Simulation summary

Ba<sub>2</sub>AuScO<sub>4</sub> (space group P4/mmm)
functional: r2SCAN
net spin moment: 0.00 Bohr magnetons per atom